DFT-r2SCAN predicts that ThNCl (P4/nmm) has a magnetic moment per atom of 0.00 μ_B/atom.
DFT-r2SCAN gives V2FeO6 (P42/mnm, no. 136) (remark: the magnetic order is undecided) a magnetic moment per atom of 0.00 μ_B/atom.
G0W0@r2SCAN, before the exciton predicts that rhombohedral perovskite AlLaO3 has a one-shot GW bandgap before subtracting the exciton binding energy of 6.03 eV.
DFT-HSE06 predicts that MoThCs2O6 (Fm-3m, no. 225) has a calculated Eg^dir of 3.14 eV.
r2SCAN+rVV10 predicts that YCuS2 (P212121) has an elastic shear modulus of 37 GPa and a Young's modulus (Y) of 98 GPa.
r2SCAN+U predicts that MnHf(BO3)2 (R-3) has a largest local moment of 4.34 μ_B, a saturation magnetic polarisation Js of 0.00 T and an energy change from FM to the most stable non-FM ordering of -1 meV per magnetic atom.
DFT-r2SCAN gives TiHfN2Cl2 (P2/c, no. 13) an ε∞ (r2SCAN) of 5.76.
r2SCAN+rVV10 gives Nb3Cl8 (P3m1) a calculated Eg^dir of 0.69 eV.
r2SCAN+U gives Fe3NaO5 (Pnnm, no. 58) an enthalpy of formation of -1.73 eV atom⁻¹.
r2SCAN+rVV10 predicts that K5AuAs2 (P63/mmc) has an energy liberated on incorporation of O2 of 6.91 eV per molecule and a first-step O2 uptake by mass of 8.9 %.
DFT-r2SCAN predicts that CsAsTeO6 (P312, no. 149) has a mass density of 4.75 g cm⁻³, an energy above the convex hull of competing phases of -40 meV atom⁻¹ and an atomisation energy per atom of 3.94 eV atom⁻¹.
PBE0 gives Cs2AsF5 (I4mm, no. 107) a calculated Eg^dir of 6.85 eV and a mass density of 3.82 g cm⁻³.